{"formula": "splitting of surface-bound HF into adsorbed fluorine and hydrogen atoms on Mo(110)", "xc": "harmonic transition-state theory on RPBE//rev-vdW-DF2", "lg(k_fwd/s⁻¹) at 200 °C": 11.6, "lg(k_fwd/s⁻¹) at 300 °C": 11.6, "lg(k_fwd/s⁻¹) at 400 °C": 11.7, "log10 of the reverse reaction rate per site in s⁻¹ at unit coverages and 300 °C": -0.2, "log10 of the reaction probability per incident gas molecule at 300 °C": -2.1}
{"formula": "reaction Ru(PhEt)(chd)* → Ru(cyclo[C(CHCH3)CHCHCHCHCH])(chd)* + H* on Ru(0001) precovered with 1.3 PhEt per nm²", "case": "1.59 nm² cell, PhEt: ethylbenzene, chd: 1,3-cyclohexadiene", "xc": "harmonic transition-state theory on r2SCAN+rVV10//rev-vdW-DF2", "remark": "the same calculation in rev-vdW-DF2 missed its lab check on clean surfaces' barriers; may be too fast, as any rise to the separated fragments isn't counted", "lg(k_fwd/s⁻¹) at 200 °C": 10.7, "lg(k_fwd/s⁻¹) at 300 °C": 11.2, "lg(k_fwd/s⁻¹) at 400 °C": 11.5}